With r2SCAN+rVV10, we obtain for a ferroelectric o-phase (Pca21) ZrO2 (001) layer between two grounded N-terminated ZrN (111) contacts (8 cation planes thick, rock-salt ZrN strained to fit the film, single domain, polarization counted from cubic fluorite, planes counted from the interface that the polarization points away from) (remark: not checked against measurements; the electrode is strained by up to 6.2%; an electrode reconstructed; an interface reacted) an out-of-plane polar cation-anion offset in cation plane 2 of 0.26 Å, an out-of-plane polar cation-anion offset in cation plane 3 of 0.25 Å, an out-of-plane polar cation-anion offset in cation plane 4 of 0.25 Å, an out-of-plane polar cation-anion offset in cation plane 5 of 0.26 Å, an out-of-plane polar cation-anion offset in cation plane 6 of 0.26 Å and an out-of-plane polar cation-anion offset in cation plane 7 of 0.22 Å.

With r2SCAN+rVV10, we obtain for a ferroelectric o-phase (Pca21) Hf0.5Zr0.5O2 (001) layer between two grounded Ti-terminated TiN (111) contacts (8 cation planes thick, ordered alloy, rock-salt TiN strained to fit the film, abrupt single-domain model, polarization counted from cubic fluorite, with Al in place of the metal of the electrode's first plane at its top interface, polarized toward the top interface, planes counted from the interface that the polarization points away from) (remark: not checked against measurements; the film became distorted at an interface) an out-of-plane polar cation-anion offset in cation plane 2 of 0.25 Å, an out-of-plane polar cation-anion offset in cation plane 3 of 0.26 Å, an out-of-plane polar cation-anion offset in cation plane 4 of 0.26 Å, an out-of-plane polar cation-anion offset in cation plane 5 of 0.26 Å, an out-of-plane polar cation-anion offset in cation plane 6 of 0.26 Å and an out-of-plane polar cation-anion offset in cation plane 7 of 0.18 Å.

With r2SCAN+rVV10, we obtain for a ferroelectric o-phase (Pca21) Hf0.5Zr0.5O2 (001) layer between two grounded W (110) contacts (8 cation planes thick, ordered alloy, bcc W strained to the oxide's in-plane lattice, abrupt single-domain model, P relative to fluorite (cubic), polarization up, one extra O atom between cation planes 1 and 2 from the bottom, 79 Å² per O, neutral, plane index counted from the interface the polarization points away from) (remark: not checked against measurements) an out-of-plane polar cation-anion offset in cation plane 2 of 0.30 Å, an out-of-plane polar cation-anion offset in cation plane 3 of 0.25 Å, an out-of-plane polar cation-anion offset in cation plane 4 of 0.26 Å, an out-of-plane polar cation-anion offset in cation plane 5 of 0.27 Å, an out-of-plane polar cation-anion offset in cation plane 6 of 0.27 Å and an out-of-plane polar cation-anion offset in cation plane 7 of 0.27 Å.

With r2SCAN+rVV10, we obtain for the Pt(111)/wz-AlN(0001)/Pt(111) heterostructure under short-circuit conditions (8 cation planes thick, fcc Pt strained to fit the film, abrupt single-domain model, with 1/3 N removed for each outermost cation at its top interface, polarized away from the top interface, planes counted from the interface that the polarization points away from) (remark: not checked against measurements; an electrode reconstructed) an out-of-plane polar cation-anion offset in cation plane 2 of 0.59 Å, an out-of-plane polar cation-anion offset in cation plane 3 of 0.60 Å, an out-of-plane polar cation-anion offset in cation plane 4 of 0.60 Å, an out-of-plane polar cation-anion offset in cation plane 5 of 0.60 Å, an out-of-plane polar cation-anion offset in cation plane 6 of 0.60 Å and an out-of-plane polar cation-anion offset in cation plane 7 of 0.60 Å.